Simulation summary

In5AlSb6 (space group P3m1), on the lattice of Ga5AlSb6
functional: PBEsol
mean distance to the closest neighbouring atom: 2.637 angstrom
average In-site bond length (4 nearest neighbors): 2.667 angstrom

NbWSe₄, 2D form, in-plane strain: +1%, biaxial
functional: PBEsol
mean distance to the closest neighbouring atom: 2.543 angstrom
separation of the outermost nuclei along the surface normal: 3.370 angstrom
distance from tungsten to the closest atom in its first coordination shell: 2.529 angstrom
maximum distance from W to its first-shell neighbors: 2.551 angstrom